BiGa₂S₄ (P4/nnc, No. 126); r2SCAN with HSE06 band edges; n-type doping limit (E_CBM − E_F) 0.83 eV
Hg₃ZnS₄ (P-43m, No. 215); r2SCAN+rVV10 with HSE06 band edges; n-type doping limit (E_CBM − E_F) -0.59 eV
LaAgOS (P4/nmm, No. 129); r2SCAN with HSE06 band edges (remark: The perfect crystal gains by a distortion that a defect or a carrier set off in another calculation, so it is probably unstable at 0 K, and these numbers are for the undistorted form); n-type doping limit (E_CBM − E_F) 1.28 eV
alpha-BaHf(PO₄)₂; r2SCAN with HSE06 band edges; n-type doping limit (E_CBM − E_F) 1.75 eV
ScIn(BO₃)₂ (R-3, No. 148); r2SCAN with HSE06 band edges; n-type doping limit (E_CBM − E_F) 0.91 eV
Li₄InAsO₆ (C2, No. 5); r2SCAN with HSE06 band edges; n-type doping limit (E_CBM − E_F) 1.56 eV